When Rb2PBr5 in I4mm is calculated with r2SCAN with spin–orbit coupling, the valence spin splitting is 11 meV, the valence spin splitting coefficient α is 0.15 eV Å and the conduction spin splitting is 0.00 meV.
We ran r2SCAN with spin–orbit coupling on Sr2Si2Se5 in P21/c and found that its valence spin splitting is 0.00 meV, its valence spin splitting coefficient α is 0.00 eV Å, its conduction spin splitting is 0.00 meV and its conduction spin splitting coefficient α is 0.00 eV Å.
When BaAuScSe3 in P2_1/m is calculated with r2SCAN with spin–orbit coupling, the valence spin splitting is 0.00 meV, the valence spin splitting coefficient α is 0.00 eV Å, the conduction spin splitting is 0.00 meV and the conduction spin splitting coefficient α is 0.00 eV Å.
When CsHIF7 in P-1 is calculated with r2SCAN with spin–orbit coupling, the valence spin splitting is 0.00 meV, the valence spin splitting coefficient α is 0.00 eV Å, the conduction spin splitting is 0.00 meV and the conduction spin splitting coefficient α is 0.00 eV Å.
When TlSnS3 in P-1 is calculated with r2SCAN with spin–orbit coupling, the valence spin splitting is 0.00 meV, the valence spin splitting coefficient α is 0.00 eV Å, the conduction spin splitting is 0.00 meV and the conduction spin splitting coefficient α is 0.00 eV Å.
When C14H12N2NiO4 in P2_1/c is calculated with r2SCAN with spin–orbit coupling, the valence spin splitting is 0.00 meV, the valence spin splitting coefficient α is 0.00 eV Å, the conduction spin splitting is 0.00 meV and the conduction spin splitting coefficient α is 0.00 eV Å.
When Li2CoAlO4 in C2/m is calculated with r2SCAN with spin–orbit coupling, the valence spin splitting is 0.00 meV, the valence spin splitting coefficient α is 0.00 eV Å, the conduction spin splitting is 0.00 meV and the conduction spin splitting coefficient α is 0.00 eV Å.
We ran r2SCAN with spin–orbit coupling on C20H18Br4Cl2I2N2O2 in P-1 and found that its valence spin splitting is 0.00 meV, its valence spin splitting coefficient α is 0.00 eV Å, its conduction spin splitting is 0.00 meV and its conduction spin splitting coefficient α is 0.00 eV Å.
When Li7NbN4 in P42/nmc is calculated with r2SCAN with spin–orbit coupling, the valence spin splitting is 0.00 meV, the valence spin splitting coefficient α is 0.00 eV Å, the conduction spin splitting is 0.00 meV and the conduction spin splitting coefficient α is 0.00 eV Å.
We ran r2SCAN with spin–orbit coupling on RbLuF4 in Cmcm and found that its valence spin splitting is 0.00 meV, its valence spin splitting coefficient α is 0.00 eV Å, its conduction spin splitting is 0.00 meV and its conduction spin splitting coefficient α is 0.00 eV Å.
When CaAgF5 in P-1 is calculated with r2SCAN with spin–orbit coupling, the valence spin splitting is 0.00 meV, the valence spin splitting coefficient α is 0.00 eV Å, the conduction spin splitting is 0.00 meV and the conduction spin splitting coefficient α is 0.00 eV Å.
We ran r2SCAN with spin–orbit coupling on ordered AgTe0.5S0.5 in P1 and found that its valence spin splitting is 100 meV and its conduction spin splitting is 50 meV.
We ran r2SCAN with spin–orbit coupling on C21H14O2Se in P1 and found that its valence spin splitting is 5 meV and its conduction spin splitting is 0.00 meV.
We ran r2SCAN with spin–orbit coupling on Fr2SeCl6 in Fm-3m and found that its valence spin splitting is 0.00 meV, its valence spin splitting coefficient α is 0.00 eV Å, its conduction spin splitting is 0.00 meV and its conduction spin splitting coefficient α is 0.00 eV Å.
When Ag2HgSnSeS3 in Cm is calculated with r2SCAN with spin–orbit coupling, the valence spin splitting is 7 meV, the valence spin splitting coefficient α is 0.45 eV Å, the conduction spin splitting is 4 meV and the conduction spin splitting coefficient α is 0.52 eV Å.
We ran r2SCAN with spin–orbit coupling on BaTiF6 in R-3 and found that its valence spin splitting is 0.00 meV, its valence spin splitting coefficient α is 0.00 eV Å, its conduction spin splitting is 0.00 meV and its conduction spin splitting coefficient α is 0.00 eV Å.